Calculated properties

crystal & case & method & remark & result \\
\hline
amorphous In-Ga-Zn oxide (In:Ga:Zn = 1:1:2) & O atom (neighbours Ga at 1.80 Å (which has 4 O), Zn at 1.87 Å (4 O), In at 2.14 Å (6 O)), defect-free, quenched sample 4, 1 eV broadening, energy scale calibrated to ZnO's measured peak & r2SCAN with a full core hole & such values missed their lab check; a learned potential made the glass & O K-edge absorption onset at a cross section of 0.25 Mb 532.21 eV; intensity-weighted mean energy of the O K-edge absorption (528–548 eV) 538.59 eV; energy of the 1st of 4 peaks in the oxygen K-edge X-ray absorption spectrum 534.6 eV; energy position of oxygen K-edge XANES peak 2 of 4 537.8 eV; photon energy at the 3rd of 4 O K-edge absorption maxima 539.5 eV; energy position of peak 4 of 4 in the O K-edge X-ray absorption near-edge structure 543.5 eV \\
bare Cu(111) & reaction phenol → C6H5O* + H* (by C-H scission), 0.88 nm² cell & r2SCAN+rVV10 & not checked against measurements & final-state energy with products adsorbed, relative to reactants at infinite separation -0.26 eV \\